Computed values

At the HSE06 level, Ti4CoZn3 in P4/mmm shows a DOS within ~0.2 eV of EF of 0.454 states/eV per atom.

At the MACE-MPA-0 (machine-learned potential) level, La4Sc2O in #139 shows a formation energy from the elements of -0.62 eV/atom.

At the MACE-MPA-0 (machine-learned potential) level, PdAu2 in C2/m (-2.4% uniaxial strain along [010]) shows a cell volume per atom of 17.1 A^3/atom.

At the PET-OMat-S (machine-learned potential) level, Y2NbCu6 in P6/mmm shows a cell volume per atom of 16.4 A^3/atom.

According to MACE-MPA-0 (machine-learned potential), CsReCl6 in R-3m (at 1 GPa) has a cell volume per atom of 30.1 A^3/atom.

At the r2SCAN level, CdN4H8Cl2 in #12 shows a cell volume per atom of 10.3 A^3/atom.

At the HSE06 level, Ta2W2Co in I4/mmm (remark: not the ground state) shows a polycrystalline transverse sound velocity of 2.680 km s⁻¹ and a Debye temperature from elastic wave velocities of 354.2 K.

At the PBEsol level, Sr2RuFeO6 in #12 (uniaxial strain ∥ [100]: -1%) (remark: doubtful: two programs disagree under PBEsol) shows a DOS within ~0.2 eV of EF of 0.480 states/eV per atom, a spin polarisation near the Fermi level of 25.07 %, a largest local magnetic moment (spin contribution) of 2.701 μ_B and a strain energy of 0.505 meV atom⁻¹.

According to LAK, SnCdSSe in #10 has a calculated Eg (direct) of 0.514 eV.

At the HSE06 level, CoAl2SO8 in #65 (-0.8% equibiaxial strain in (001)) shows a largest local magnetic moment (spin contribution) of 0.885 μ_B, a strain energy of 1.792 meV atom⁻¹ and a mean in-plane stress σ∥ (positive = tensile) of -3.869 GPa.

At the r2SCAN level, SrCaSSe in #160 shows a formation energy from the elements of -2.39 eV/atom.

At the PBEsol level, PuCl3 in P63/m (remark: doubtful) shows a calculated band gap Eg of 0.00 eV.